Calculated properties

When an O atom (bonded to 4 In; 3.18 Å from the defect) at interstitial H (charge -1; as a hydroxyl; nearest metals In at 2.3 Å, In at 2.7 Å, In at 2.7 Å, In at 2.8 Å and In at 3.1 Å) in amorphous In2O3 is calculated with HSE06 on r2SCAN geometries (remark: such values missed their lab check; a learned potential made the glass; it may ionize in a larger cell; metals trap two of the electrons, and in HSE06 such forms are almost never as stable as charge +1; includes a lasting rearrangement of the glass), the oxygen-17 quadrupolar coupling C_Q is 4.83 MHz.
When an ordered monolayer of the sulfonic acid C10H5F17O3S (R-SO3H → RSO3* + H*, R = 1H,1H,2H,2H-perfluorodecyl, H* on a surface anion) on bare (1-102) surface of α-Al2O3 is calculated with r2SCAN+rVV10 on rev-vdW-DF2 geometries (remark: this kind of calculation missed its lab check), the surface density that minimises the energy per adsorbed molecule (2.05, 2.74 and 3.08 compared) is 2.05 molecules/nm².
We ran HSE06 on r2SCAN geometries on an O atom (bonded to 2 Ga and 2 Zn; 3.83 Å from the defect) at interstitial H (charge -1; as a hydroxyl; nearest metals Zn at 2.2 Å, Ga at 2.5 Å, Zn at 2.5 Å, Zn at 2.7 Å and Ga at 3.0 Å) in amorphous Ga-Zn mixed oxide with a molar Ga-to-Zn ratio of 1:1 (remark: such values missed their lab check; a learned potential made the glass; metals trap two of the electrons; the sign means little, as η is near 1) and found that its oxygen-17 quadrupolar coupling C_Q is -3.42 MHz.
When Fe on La's site in hexagonal La2O3 (space group P-3m1) (charge +1, spin 3, about Cs symmetry, nucleus: La with 7 O at 2.32 to 2.73 Å, 3.38 Å from the atom with the most spin, mean of 2 alike) is calculated with PBEsol on HSE06 geometries (remark: not a gapped ground state in this method), the integrated spin magnetization in the atom's Voronoi volume is 0.006 electrons.
When a single H2 molecule on a pristine free-standing 1H-WS2 monolayer is calculated with rev-vdW-DF2 on r2SCAN+rVV10 geometries (remark: r2SCAN+rVV10 missed its lab check on the few such cases measured), the E_ads (physisorption, negative = bound) is -0.053 eV.
We ran BEEF-vdW on rev-vdW-DF2 geometries on an ordered monolayer of the alkyne C8H6 (R-C≡CH → RCC* + ½ H2, R = phenyl) on bare (100) surface of TiN (molecular coverage 3.2 nm⁻², 2 per periodic cell) (remark: this kind of calculation missed its lab check; such changes were mostly too negative) and found that its coating-induced work function change is 1.06 eV.
When vacancy-mediated migration of Rh in Ni1 Si2 (space group Fm-3m, No. 225) (substituting for Si, as a complex with a vacant Si site) is calculated with PBEsol on r2SCAN geometries (remark: not checked against measurements; a lower, disordered structure isn't counted; may not be converged with the cell's size), the vacancy–solute binding energy, positive for attraction is -0.34 eV.
We ran r²SCAN on sulfur trapped by the tantalum vacancy in C1 Ta1 (space group Fm-3m, No. 225) (S in V_Ta (5 Ta, 6 C nearby), displaced host C, solution energy with vacancy formation, μ_S from S2(g), μ_Ta = elemental Ta) (remark: not checked against measurements) and found that its dissolution energy neglecting zero-point vibrations is 5.61 eV and its ZPE-corrected solution energy is 5.65 eV.